DFT results

| formula | space group | system | functional | volume [Å³ per atom] |
|---|---|---|---|---|
| MgBe2Zn2S5 | #160 | biaxially strained by -3% in the (10-10) plane | SevenNet-l3i5 (machine-learned potential) | 17.8 |
| PdAu2Sn4 | #166 | - | DFT (PBEsol) | 22.6 |
| Ag5Cu3 | I4mm | - | PET-OMAD-S (machine-learned potential) | 14.7 |
| Sc4SbTe3 | #65 | - | DFT (PBEsol) | 24.6 |